Task: estimate the RPBE//PBE0-D3(BJ) result for the gas-phase reaction SiHF3 → SiF2 + HF (remark: not checked against measurements).
Answer: ΔH_rxn at 298 K 250.2 kJ mol⁻¹

Task: estimate the ωB97M-V//ωB97X-D3(BJ) result for the gas-phase reaction Hf(CH3O)3Cp + Si(OH)(NH2)3 → Hf(OSi(NH2)3)(CH3O)3 + CpH (second reactant: a molecular model of a silanol on nitride; surface modeled: silicon nitride) (remark: not checked against measurements; the new group bends back onto the metal, which a surface may not allow).
Answer: heat of reaction ΔH at 298 K -22.0 kJ mol⁻¹, reaction free energy ΔG at 100 °C and 1 bar -15.8 kJ mol⁻¹, reaction free energy ΔG at 200 °C and 1 bar -13.5 kJ mol⁻¹, reaction free energy ΔG at 300 °C and 1 bar -11.0 kJ mol⁻¹ and reaction free energy ΔG at 400 °C and 1 bar -8.4 kJ mol⁻¹

Task: estimate the ωB97M-V//PBE0-D3(BJ) result for the gas-phase reaction InMe2(iPr) → InHMe2 + propene (remark: not checked against measurements).
Answer: heat of reaction at 298 K (ΔH, negative if exothermic) 77.9 kJ mol⁻¹, Gibbs free energy change of the reaction at 298 K and 1 bar 34 kJ mol⁻¹, Gibbs free energy change of the reaction at 500 K and 1 bar 2 kJ mol⁻¹ and Gibbs free energy change of the reaction at 700 K and 1 bar -31 kJ mol⁻¹

Task: estimate the PW6B95-D3(BJ)//ωB97X-D3(BJ) result for the oxidative addition Ir(acac)(CO) (g) + SiH4 (g) → IrH(SiH3)(acac)(CO) (g) (acac: acetylacetonate) (remark: the same calculation in ωB97M-V missed its lab check on transition metals' reaction enthalpies).
Answer: heat of reaction ΔH at 298 K -238.1 kJ mol⁻¹

Q: What does ωB97M-V//PBE0-D3(BJ) give for the gas-phase reaction cyclo[CH(SiI3)CHCHCHCH] → cyclo[C(SiI2)CHCHCHCH] + HI (remark: not checked against measurements)?
A: The ΔH_rxn at 298 K is 269.6 kJ mol⁻¹.

Task: estimate the CCSD(T)//PBE0-D3(BJ) result for the gas-phase reaction ReO3Me + NH3 → ReO3(NH2) + CH4 (remark: not checked against measurements).
Answer: heat of reaction at 298 K (ΔH, negative if exothermic) -36.9 kJ mol⁻¹

Task: estimate the CCSD(T)//PBE0-D3(BJ) result for the gas-phase reaction InH2(NMe2) → InH + HNMe2 (remark: not checked against measurements).
Answer: heat of reaction at 298 K (ΔH, negative if exothermic) 16.6 kJ mol⁻¹

Q: What does PBE0-D3(BJ) give for the gas-phase reaction Sb(NMe2)3 + NH3 → Sb(NH2)(NMe2)2 + HNMe2 (remark: not checked against measurements)?
A: The heat of reaction at 298 K (ΔH, negative if exothermic) is 5.9 kJ mol⁻¹ and the reaction entropy change at 298 K, 1 bar is 27 J/(mol K).

Task: estimate the ωB97M-V//ωB97X-D3(BJ) result for the gas-phase ligand-exchange reaction Al(CH3)2Cl + Al(C2H5)3 → Al(C2H5)(CH3)Cl + Al(C2H5)2(CH3) (remark: not checked against measurements).
Answer: heat of reaction ΔH at 298 K -1.0 kJ mol⁻¹, reaction free energy ΔG at 100 °C and 1 bar -5.4 kJ mol⁻¹, reaction free energy ΔG at 200 °C and 1 bar -6.7 kJ mol⁻¹, reaction free energy ΔG at 300 °C and 1 bar -8.1 kJ mol⁻¹ and reaction free energy ΔG at 400 °C and 1 bar -9.4 kJ mol⁻¹

Q: What does r2SCAN+rVV10//PBE0-D3(BJ) give for the gas-phase reaction SiH3OCH(CH3)2 → SiHOCH(CH3)2 + H2 (remark: not checked against measurements)?
A: The ΔH_rxn at 298 K is 190.0 kJ mol⁻¹.

Task: estimate the PBE0-D3(BJ)//ωB97X-D3(BJ) result for the gas-phase reaction Si(CH3)3(OCH3) + SiH3NHSiH3 → Si(CH3)3(N(SiH3)2) + CH3OH (second reactant: a molecular model of an imide bridge; surface modeled: silicon nitride) (remark: not checked against measurements).
Answer: heat of reaction ΔH at 298 K 26.1 kJ mol⁻¹

Q: What does rev-vdW-DF2//PBE0-D3(BJ) give for the gas-phase reaction NiO → Ni + O (remark: not checked against measurements; a ground state's spin is unsure)?
A: The ΔH_rxn at 298 K is 473.5 kJ mol⁻¹.